DFT results

## Cu(iPr-amd) adsorbed on Al-terminated θ-CuAl2(001) precovered with 2.7 CH3CH(CH2)CH3 per nm², 1.83 nm² cell, iPr-amd: N,N'-diisopropylacetamidinate
rev-vdW-DF2 results
remark: this method missed its lab check on clean surfaces; the surface itself rearranges; the layer rearranges into a lower form than its reference; the search may have missed a lower arrangement of the layer
ΔE_ads (negative for stable adsorption): -4.46 eV
E_ads − E_ads(clean surface), positive if weaker: -0.14 eV